1. atomic H on Ni2Si(100) (δ phase, axes b < a < c, Ni-terminated) precovered with 5.7 CO per square nanometre, 1.05 nm² of surface per periodic cell: RPBE//rev-vdW-DF2 (remark: the same calculation in rev-vdW-DF2 missed its lab check on clean surfaces) formation energy (against H2(g)) -0.03 eV, change in adsorption energy from the clean surface (positive if weaker) 0.16 eV
2. O_i defect in amorphous In-Ga oxide, cation ratio In:Ga = 2:1, site hosting a peroxide anion at net defect charge 0, cation–O distances 1.92 Å (Ga) and 2.18 Å (In) for one atom, 2.15 and 2.26 Å (both In) for the other, electron chemical potential at the CBM, ½O2 reference state: r²SCAN (remark: a learned potential made the glass; not checked against measurements, and a related check on crystals missed; one site in one model) formation energy (charge 0) 0.73 eV, formation energy (charge -2) -0.60 eV
3. Ru(cyclo[C(CH2CH2)CHCHCHCHCH]) adsorbed on Ru(10-15) precovered with 13.3 O per nm², 1.35 nm² cell: RPBE//rev-vdW-DF2 (remark: the same calculation in rev-vdW-DF2 missed its lab check on clean surfaces; the layer rearranges into a higher form than its reference, and a lower one may exist; the search may have missed a lower arrangement of the layer) formation energy (against Ru(s), CH4(g) and H2(g)) 10.14 eV, change in adsorption energy from the clean surface (positive if weaker) 2.04 eV
4. HCOO adsorbed on Mo(321) precovered with 1.8 acac per nm², 1.67 nm² cell, acac: acetylacetonate: RPBE//rev-vdW-DF2 (remark: the same calculation in rev-vdW-DF2 missed its lab check on clean surfaces; the layer has a lower arrangement that the search missed) formation energy (against H2O(g), CH4(g) and H2(g)) 0.80 eV
5. interstitial Si near the interface of HfO2/SiO2 on Si(001), 1.3 Å into the amorphous HfO2 from interface 2, the first interface of SiO2 with HfO2, bonded to 1 Hf + 3 O at charge +2, bonded to 3 O + 1 Si at charge 0, Fermi level at the VBM of Si, against Si: r²SCAN (remark: one site in one model; not checked against measurements) formation energy (charge 0) 2.80 eV
6. C on Si's site near the interface of SiO2 on 4H-SiC(1-100), 5.8 Å into the amorphous SiO2 from interface 1, at a site bonded to 4 O, Fermi level at the VBM of 4H-SiC, against graphite and Si: HSE06 (remark: one site in one model; its depth differs with its charge; not checked against measurements) formation energy (charge +1) 7.37 eV, formation energy (charge -1) 11.49 eV
7. Al on Ga's site near the interface of amorphous Al2O3 on amorphous InGaZnO4, 4.0 Å into the amorphous InGaZnO4 from interface 1, at a site bonded to 4 O, Fermi level at the VBM of amorphous InGaZnO4, against fcc Al and α-Ga: HISS (remark: one site in one model; a hybrid's energy for a metal is a doubtful reference; not checked against measurements) formation energy (charge 0) -2.87 eV
8. F on O's site in amorphous InGaZnO4 of low density (4.75 g/cm³), at an O site originally bonded to Zn at 1.95 Å, Zn at 2.00 Å, Zn at 2.05 Å, In at 2.06 Å, Fermi level at the conduction band minimum, against ½F2 and ½O2: HISS (remark: a learned potential made the glass; not checked against measurements; one site in one model) formation energy (charge +1) -0.82 eV
9. Al(dmap)I adsorbed on Al-terminated NiAl(100), dmap: 1-dimethylamino-2-propoxide: rev-vdW-DF2 (remark: this method missed its lab check; some starts fell apart, so it may be short-lived) formation energy (against Al(s), CH4(g), H2O(g), NH3(g), HI(g) and H2(g)) -0.23 eV
10. Rh(C2H4)Cp adsorbed on Rh(100): rev-vdW-DF2 (remark: this method missed its lab check; a bond is so stretched that an adsorbate may be little more than its pieces; a pose with a barely broken bond is lower; some starts fell apart, so it may be short-lived) formation energy (against Rh(s), CH4(g) and H2(g)) 5.10 eV
11. Ir(cyclo[C(CH2CH2)CHCHCHCH])(cod) adsorbed on Ir(100), cod: 1,5-cyclooctadiene: RPBE//rev-vdW-DF2 (remark: the same calculation in rev-vdW-DF2 missed its lab check; an adsorbate's ring lies on the surface, and has nearly left its metal) formation energy (against Ir(s), CH4(g) and H2(g)) 16.42 eV
12. SiH3SiH2* on Co/Si-terminated CoSi(100) with 1.9 EtCp/nm², 1.56 nm² of surface per periodic cell: optB88-vdW//rev-vdW-DF2 (remark: the same calculation in rev-vdW-DF2 missed its lab check on clean surfaces) formation energy (against SiH4(g) and H2(g)) -2.17 eV
13. S on O's site near the interface of amorphous HfO2 on monolayer MoS2, 1.2 Å into the amorphous HfO2 from interface 1, at a site bonded to 3 Hf, Fermi level at the VBM of monolayer MoS2, against orthorhombic S8 and O2 molecules: HISS (remark: one site in one model; includes a wider rearrangement of the stack; not converged with the cell's size; not checked against measurements) formation energy (charge +6) -2.88 eV, formation energy (charge +4) -2.41 eV, formation energy (charge +3) -0.25 eV
14. O-site N near the a-Al2O3/a-InGaZn4O7 interface, 6.4 Å into the amorphous InGaZn4O7 from interface 1, at a site bonded to 1 Ga + 1 In + 2 Zn, Fermi level at the VBM of amorphous InGaZn4O7, against N2 molecules and O2 molecules: HSE06 (remark: one site in one model; a nearby site is lower; a lower state of another sort isn't counted; includes a wider rearrangement of the stack; not converged with the cell's size; not checked against measurements) formation energy (charge +5) -2.88 eV
15. nitrogen vacancy (V_N) in the vicinity of the Si3N4/Si(111) interface, 0.8 Å into the amorphous Si3N4 from interface 1, site bonded to 3 Si, EF at the VBM of Si, vs. N2 molecules: r²SCAN (remark: one site in one model; not checked against measurements) formation energy (charge +1) 2.79 eV, formation energy (charge 0) 3.75 eV, formation energy (charge -1) 4.50 eV
16. CHC adsorbed on Al/Cu-terminated η2-CuAl(001) (axes b < c < a): optB88-vdW//rev-vdW-DF2 (remark: the same calculation in rev-vdW-DF2 missed its lab check) formation energy (against CH4(g) and H2(g)) 3.42 eV